First-principles data

Q: What does r²SCAN give for a neutral interstitial N atom in La3PSe2 in P-3m1 (24-atom cell, from the pure elements) (remark: doubtful)?
A: The defect formation energy is -1.0 eV.

Task: estimate the HSE result for a CaHSbZn(11-20) slab in R3m (6.4 Å film).
Answer: specific surface energy 0.5 J m⁻²

Q: What does r²SCAN give for BaCoNiP2 in I-4m2?
A: The volume is 18 A^3/atom.

Task: estimate the HLE17 result for a C2Hf4InSb(11-20) slab in P-6m2 (8.3 Å film).
Answer: work function 4.2 eV